First-principles data

Formula	Space group	Theory	Remark	Theoretical bandgap energy [eV]
Al2B4AsP5	Cm	DFT (PBEsol)	doubtful: it relaxed to a cell whose proportions differ from the given one's by over 8%	0.03